Calculated properties

r2SCAN+rVV10 with HSE06 band edges + a hydrogenic model with r2SCAN's band mass gives Na on Bi's site in rhombohedral Bi2Te3 (R-3m) (in the growth that favours it most, with chemical potentials relative to the elements of -1.89 eV for Na and -0.67 eV for Bi) (remark: not checked against measurements) a formation energy with Fermi level at valence band top (charge 0) of 1.24 eV and a formation energy with Fermi level at valence band top (charge -1) of 1.24 eV.
r2SCAN+rVV10 with HSE06 band edges predicts that an O interstitial defect in Bi3SbTe6 (R-3m) (ordered alloy, under the most favorable growth conditions for the defect, Δμ_O = -2.2 eV relative to the elemental phase) (remark: a lower state may be missing; not checked against measurements) has a formation energy with Fermi level at valence band top (charge +2) of 2.05 eV, a formation energy with Fermi level at valence band top (charge 0) of 1.45 eV, a formation energy with Fermi level at valence band top (charge -1) of 2.27 eV, a formation energy with Fermi level at valence band top (charge -2) of 2.34 eV and a formation energy with Fermi level in mid gap of 1.45 eV.
r2SCAN+rVV10 with HSE06 band edges gives interstitial N in Al2SbAs (P-4m2) (an ordered alloy, in the growth that favours it most, with chemical potentials relative to the elements of -2.87 eV for N) (remark: a lower state may be missing; the defect may not keep this charge in a larger cell; not checked against measurements) a formation energy with Fermi level at valence band top (charge +2) of 4.07 eV.
r2SCAN+rVV10 with HSE06 band edges gives a C interstitial defect in orthorhombic antimony triselenide (Pnma) (growth conditions chosen to minimise the dopant's formation energy, C chemical potential 0 eV referenced to the element) (remark: a lower state may be missing; not checked against measurements) a formation energy with Fermi level at valence band top (charge -2) of 4.59 eV and a formation energy with Fermi level in mid gap of 3.18 eV.
r2SCAN with HSE06 band edges gives Ag substituting for Zr in ordered Hf0.5Zr0.5O2 (P2_1) (ordered alloy, under the most favorable growth conditions for the defect, Δμ_Ag = 0 eV and Δμ_Zr = -9.04 eV relative to the elemental phases) (remark: not checked against measurements) a formation energy with Fermi level at valence band top (charge +1) of 2.87 eV, a formation energy with Fermi level at valence band top (charge 0) of 3.85 eV, a formation energy with Fermi level at valence band top (charge -1) of 5.17 eV, a formation energy with Fermi level at valence band top (charge -2) of 7.15 eV, a formation energy with Fermi level at valence band top (charge -3) of 10.09 eV and a formation energy with Fermi level in mid gap of 1.44 eV.
r2SCAN with HSE06 band edges predicts that interstitial Mn in HfO2 (Pca21) (in the growth that favours it most, with chemical potentials relative to the elements of 0 eV for Mn) (remark: a lower state may be missing; not checked against measurements) has a formation energy with Fermi level at valence band top (charge -3) of 20.26 eV and a formation energy with Fermi level in mid gap of 3.24 eV.
r2SCAN+rVV10 with HSE06 band edges gives F substituting for Te in BiSbTe3 (P2/m) (ordered-alloy host, Wyckoff position 1e, coordinated by 2 Sb and 4 Bi (mean bond length 3.23 Å), growth limit most favourable to the defect, Δμ(F) = -3.45 eV, Δμ(Te) = -0.22 eV vs. the elemental phases) (remark: an unsure finite-size correction; not checked against measurements) a formation energy with Fermi level at valence band top (charge +1) of 0.97 eV, a formation energy with Fermi level at valence band top (charge -1) of 1.86 eV and a formation energy with Fermi level in mid gap of 1.28 eV.
HSE06 predicts that Mo substituting for Ti in rhombohedral BTO (R3m) (each chemical potential set to the energy per atom of the pure element) (remark: a hybrid suits this metal reservoir poorly; not checked against measurements) has a formation energy with Fermi level at valence band top (charge -2) of 10.57 eV.
r2SCAN with HSE06 band edges predicts that Nb substituting for Al in ordered In0.125Al0.875N (Cm) (ordered alloy, 4b site with 4 N nearest neighbors at an average distance of 1.90 Å, Δμ_Nb = -2.58 eV and Δμ_Al = -3.06 eV relative to the elemental phases) (remark: not checked against measurements) has a formation energy with Fermi level at valence band top (charge +2) of -2.98 eV, a formation energy with Fermi level at valence band top (charge +1) of -0.28 eV, a formation energy with Fermi level at valence band top (charge 0) of 3.21 eV, a formation energy with Fermi level at valence band top (charge -1) of 8.05 eV, a formation energy with Fermi level at valence band top (charge -2) of 13.14 eV and a formation energy with Fermi level in mid gap of 1.55 eV.
r2SCAN with HSE06 band edges predicts that Cr substituting for Si in silicon carbodiimide nitride (Aea2) (at chemical potentials of -1.75 eV (Cr) and -2.98 eV (Si) with respect to the elemental reference phases) (remark: the host itself is unstable; the chemical potentials are unsure; an unsure finite-size correction; not checked against measurements) has a formation energy with Fermi level at valence band top (charge -3) of 15.23 eV.
HSE06 predicts that interstitial P in Al4Sb3As (P-43m) (an ordered alloy, with the pure elements as reservoirs) (remark: a lower state may be missing; the guest may have taken a host atom's site; not checked against measurements) has a formation energy with Fermi level at valence band top (charge +3) of 1.33 eV.
r2SCAN with HSE06 band edges + a hydrogenic model with r2SCAN's band mass gives S substituting for As in ordered AlSb0.125As0.875 (F-43m) (ordered-alloy host, defect on the 24g Wyckoff position with 4 Al neighbours (mean distance 2.47 Å), growth extreme that favours the defect, μ_S − μ_S(elemental) = -2.07 eV, μ_As − μ_As(elemental) = -1.25 eV) (remark: not checked against measurements) a formation energy with Fermi level at valence band top (charge 0) of 1.10 eV.
r2SCAN+rVV10 with HSE06 band edges gives a Ta interstitial defect in stibnite antimony sulfide (Pnma) (growth conditions chosen to minimise the dopant's formation energy, Ta chemical potential -2.56 eV referenced to the element) (remark: a lower state may be missing; not checked against measurements) a formation energy with Fermi level at valence band top (charge -2) of 6.12 eV, a formation energy with Fermi level at valence band top (charge -3) of 7.25 eV and a formation energy with Fermi level at valence band top (charge -4) of 9.27 eV.
r2SCAN+rVV10 with HSE06 band edges gives Re substituting for Ge in cristobalite-like germanium diselenide (I-42d) (at chemical potentials of 0 eV (Re) and 0 eV (Ge) with respect to the elemental reference phases) (remark: the defect may not keep this charge in a larger cell; an unsure finite-size correction; not checked against measurements) a formation energy with Fermi level at valence band top (charge -4) of 10.16 eV.
r2SCAN with HSE06 band edges + a polaron self-interaction correction gives Li substituting for Al in Al7BN8 (Cm) (ordered alloy, Wyckoff 4b, NN: 4 N, d_avg = 1.90 Å, growth limit of lowest defect formation energy, Δμ(Li) = -0.66 eV, Δμ(Al) = -2.23 eV vs. elements) (remark: a lower state may be missing; the host itself is unstable; the chemical potentials are unsure; not checked against measurements) a formation energy with Fermi level at valence band top (charge -1) of 4.99 eV.
r2SCAN+rVV10 with HSE06 band edges gives Te on Se's site in rhombohedral Bi2Se3 (R-3m) (on the 6c site with 3 Bi neighbours at a mean 2.85 Å, in the growth that favours it most, with chemical potentials relative to the elements of -0.49 eV for Te and -0.73 eV for Se) (remark: not checked against measurements) a formation energy with Fermi level at valence band top (charge +2) of 0.63 eV, a formation energy with Fermi level at valence band top (charge 0) of 0.06 eV and a formation energy with Fermi level in mid gap of 0.06 eV.